[r2SCAN] L12 Ni3Pd (remark: without LO-TO splitting): highest phonon wavenumber at q = 0 (without LO–TO splitting) = 271 cm⁻¹
[r2SCAN] AsBiMo (C2/m, #12) (remark: without LO-TO splitting): highest phonon wavenumber at q = 0 (without LO–TO splitting) = 272 cm⁻¹
[r2SCAN+D3(BJ)] C5P4 (R3c, #161), external pressure of 0.5 GPa (remark: without LO-TO splitting): highest phonon wavenumber at q = 0 (without LO–TO splitting) = 1557 cm⁻¹
[HSE06] BaPb2Te3 (P-3m1, #164) (remark: without LO-TO splitting): highest phonon wavenumber at q = 0 (without LO–TO splitting) = 121 cm⁻¹
[PET-MAD-S 1.6 (machine-learned potential)] CaAgSi3 (I4mm) (remark: without LO-TO splitting): highest phonon wavenumber at q = 0 (without LO–TO splitting) = 381 cm⁻¹
[HSE06] CaZrSb2 (R3m) (remark: without LO-TO splitting): highest phonon wavenumber at q = 0 (without LO–TO splitting) = 203 cm⁻¹
[MEAM (force field)] Cu2Ni (P-3m1, #164) (remark: without LO-TO splitting): highest phonon wavenumber at q = 0 (without LO–TO splitting) = 240 cm⁻¹
[rVV10] Hf2SnSe4Te2 (P3m1) (remark: without LO-TO splitting): highest phonon wavenumber at q = 0 (without LO–TO splitting) = 208 cm⁻¹